Calculated properties

Task: estimate the TASK result for BaAlGeH (P3m1) (+1.5% uniaxial strain along [0001], other dimensions held).
Answer: hole effective mass (harmonic mean over directions) 0.888 m_0

Task: estimate the r2SCAN+D3(BJ) result for AsSeBr (P63mc).
Answer: hole effective mass (harmonic mean over directions) 0.756 m_0, modulus of rigidity (Hill average) 16.39 GPa, polycrystalline Young's modulus (Hill) 41.36 GPa, second-order elastic constant C11 81.41 GPa and second-order elastic constant C12 28.33 GPa